{"compound": "ZnInGeAs3", "space_group": "Cm", "method": "r2SCAN + SOC", "remark": "The undoped crystal's own electrons and holes change the coefficient by 10 μV/K or more up to 10¹⁹ per cm³ at 300 K, up to 10¹⁹ at 600 K and up to 10²⁰ at 900 K, and the second set's often at heavier doping and lower temperature too. Those values, of which some even have their sign reversed, hang on the gap, and on giving electrons and holes the same relaxation time. r2SCAN usually makes a gap too narrow. HSE06 gives these bands a gap of 0.25 eV", "largest principal value of the undoped σ/τ tensor at 300 K [×10¹⁸ per Ω m s]": 0.97, "largest principal value of the undoped σ/τ tensor at 600 K [×10¹⁸ per Ω m s]": 3.7, "largest principal value of the undoped σ/τ tensor at 900 K [×10¹⁸ per Ω m s]": 8.6, "σ2/τ (undoped, 300 K) [×10¹⁸ per Ω m s]": 0.38, "σ2/τ (undoped, 600 K) [×10¹⁸ per Ω m s]": 1.5, "σ2/τ (undoped, 900 K) [×10¹⁸ per Ω m s]": 3.5}